Computed values

rev-vdW-DF2 gives TaBr₅_ads → TaBr₄_ads + Br_ads on silicon-terminated TaSi₂(101̄2) (remark: this method puts whole depositions too far uphill) a reaction energy relative to isolated adsorbed species, without coadsorbate interactions of -0.83 eV. HSE06 on r2SCAN+rVV10 geometries predicts that t-ZrO₂:Gd (P42/nmc) with 6.25% Gd on the cation sublattice and 1.56% charge-compensating V_O on the O sublattice (epitaxial constraint: polar phase (001), biaxial strain -2%, orientation of lowest energy for this phase, 1 SQS, Zr₃₀Gd₂O₆₃) (remark: not checked against measurements; 4f levels left out) has a calculated VBM–CBM gap (counting any defect levels) of 5.60 eV. optB88-vdW//r2SCAN+rVV10 gives the reaction [C6H13S]* + HfCl4 → Cl* + [C6H13S]HfCl3 at a full inhibitor layer of hexanethiol (bound by HexSH + OH* → C6H13S* + H2O; 4.2 per nm²) on a-HfO₂ with a surface OH coverage of 6.7 per nm² (1.19 nm² supercell) (remark: not checked against measurements; from a constrained structure, not a true saddle; one patch of a glass that a learned potential made; the top may be a constrained point on the way into the layer) an apparent barrier (transition state vs. separated reactants) of -0.03 eV. HSE06 gives oxygen vacancy in amorphous indium–gallium–zinc oxide (In:Ga:Zn atomic ratio 1:3:2) (averaged over 5 sites with 2 Ga and 1 Zn around the O site) (remark: a learned potential made the glass; not checked against measurements; the RPA puts such levels lower in energy) a +2/0 defect level depth below the conduction band edge (positive = below E_C), after any hop to a lower-energy site in each charge state of 0.41 eV. r2SCAN gives the 90° Shockley partial dislocation on the basal plane in aluminum nitride in P6₃mc (b = 1/3⟨1-100⟩, line direction ⟨11-20⟩, slip plane (0001), lowest-energy core structure found, dislocation dipole array with core separation 14 Å) (remark: not checked against measurements) a length of the shortest aluminum-nitrogen bond at the Al core of 1.80 angstrom, a largest Al–N bond distance at the Al core of 2.08 angstrom and a d(Al-Al) at the Al core of 2.65 angstrom. PBEsol predicts that La-doped wurtzite GaN with La on 33.3% of cation sites ((0001) film, ε_xx = ε_yy = -2%, single SQS cell (Ga₃₂La₁₆N₄₈), single ferroelectric domain) (remark: the same calculation in r2SCAN+rVV10 missed its lab check; functionals disagree widely) has a piezoelectric modulus d33,f of a laterally clamped film along the surface normal of 1.27 pm/V. r2SCAN+rVV10 predicts that a Si atom (bonded to O and 3 C) of intact adsorbed SiMe3(OH) on amorphous Al₂O₃ surface at a coverage of 7.2 OH per nm² (θ = 0.90 nm⁻²) (remark: one small patch, and a learned potential made the glass; the surface is metastable, as it has a lower form) has an interatomic distance between bonded Si and O atoms of 1.70 angstrom, a smallest bonded Si–C distance of 1.85 angstrom, a longest Si–C bond of 1.86 angstrom and a height along the surface normal, measured from the adsorbate-free slab's topmost heavy atom of 1.1 angstrom. r2SCAN gives zinc substituting for gallium paired with oxygen substituting for phosphorus in zinc-blende gallium phosphide in F4̄3m (total magnetization (μB): 1 for q = -1, 0 for q = -2) (remark: one charge is never the lowest (negative U); the pair isn't bound at some charges; one vibration describes it poorly; such values missed their lab check) a mean number of phonons emitted (Huang–Rhys factor) on relaxing in charge state -1 from the charge -2 geometry of 67, an effective vibrational energy ħΩ of the charge -1 state along the -1/-2 configuration coordinate of 16 meV, a mean number of phonons emitted (Huang–Rhys factor) on relaxing in charge state -2 from the charge -1 geometry of 19, an effective vibrational energy ħΩ of the charge -2 state along the -1/-2 configuration coordinate of 19 meV and a PL FWHM (0 K, hole capture, initial charge -2) of 0.18 eV. r2SCAN molecular dynamics gives the Si primary knock-on atom (PKA) in silicon in Fd3̄m (144-atom simulation box at 0 K, 4 bonded Si neighbours, knock-on along [0.69 1 -0.38] at 54° to the direction towards one of them, Si atom 4.3 Å forward along the recoil axis and 1.2 Å off it) (remark: not checked against measurements; may be too low, as the damage wasn't relaxed; from the kinematics of one head-on collision with a free atom) a minimum xenon ion kinetic energy to reach the recoil threshold for any stable defect of 19.6 eV and an E_min of electrons to transfer E_d (any surviving defect) of 129 keV. HSE06-D3(BJ)//r2SCAN+rVV10 gives the reaction MoCl5 → MoCl4* + Cl* at a full inhibitor layer of butanethiol (bound by BuSH + OH* → C4H9S* + H2O; 4.1 per nm²) on amorphous MoO3 with 4.1 OH per nm² (a model of molybdenum's native oxide) (1.46 nm² cell) (remark: not checked against measurements; a product has no bond to the surface, and might desorb; a surface atom is drawn up, over an unknown barrier; includes a rearrangement of the surface; its electronic state is in doubt; may be too low, as electrons probably enter the slab's coarsely sampled conduction band; one patch of a glass that a learned potential made; other bonds change too) an E(adsorbed products) − E(separated reactants) of -0.15 eV. r2SCAN+rVV10 gives Hf₀.₅Zr₀.₅O₂:Ba (Pca2₁, 3.12% cation-site substitution, 1.56% of O sites vacant for charge balance) (no applied stress, Zr₁₆Hf₁₅BaO₆₃ quasirandom supercell (one configuration), homogeneous reversal via polar-spacer layer interchange) an average volume per cation in the transition-state structure of 34.01 Å^3 and a calculated VBM–CBM gap (at the transition state) of 4.34 eV. HSE06-D3(BJ)//r2SCAN+rVV10 with a ωB97M-V cluster correction gives the etch step (*O)3SiF + PF3(g) → (*O)2SiF2 + *OPF2 (PF3 breaking the Si-O back bond) on a-SiO₂ surface with OH coverage of 4.1 nm⁻² (Si center, neighbors before reaction F (1.58 Å), O (1.60 Å), O (1.61 Å) and O (1.63 Å), scission of the 1.63 Å bond, 1.45 nm² cell) (remark: not checked against measurements; one patch of a glass that a learned potential made; one site of one small amorphous model; the reference surface relaxed to a lower form; the surface is metastable, as it has a lower form) an adsorption energy ΔE_ads of the unreacted species (more negative = more strongly bound) of -0.44 eV and a ΔE (separated reactants → product) of -1.26 eV. optB88-vdW//rev-vdW-DF2 gives Ni(dmap)2 adsorbed on Si-terminated NiSi2(111) (dmap: 1-dimethylamino-2-propoxide) (remark: the same calculation in rev-vdW-DF2 missed its lab check) an E_ads (negative if bound) of -1.69 eV and an E_f [Ni(s)/CH₄(g)/H₂O(g)/NH₃(g)/H₂(g) references] of 7.86 eV. r2SCAN+rVV10 predicts that acetylacetone (enol) adsorbed on bare wurtzite ZnO(10-10) (undissociated, 0.75 molecules/nm²) (remark: at best metastable, as a reacted form is lower in r2SCAN+rVV10) has an adsorbate charge state from Bader charge analysis (net charge, electron gain negative) of -0.07 e and a vacuum energy level shift on adsorption of -0.19 eV. HSE06 gives an oxygen-site vacancy in rutile titanium dioxide in P4₂/mnm (charge +1, spin 1/2, about Cs symmetry, nucleus: Ti with 6 O at 1.91 to 1.99 Å, 3.51 Å from the atom with the most spin) (remark: the defect's images may have set the spin's place; its structure isn't quite that of the measured centre) a Voronoi spin population of the atom of 0.019 electrons, a net s-electron spin within the atom's projector augmented-wave sphere of 0.001 electrons, a p contribution to the site's PAW-sphere spin magnetisation of 0.001 electrons and a d-orbital spin population in the atom's PAW sphere of 0.020 electrons. RPBE//rev-vdW-DF2 gives Mo(CH₃NCH₂)(N(CH₃)₂) on the (321) surface of molybdenum (remark: the same calculation in rev-vdW-DF2 missed its lab check) a formation energy relative to Mo(s), CH₄(g), NH₃(g) and H₂(g) of 3.62 eV.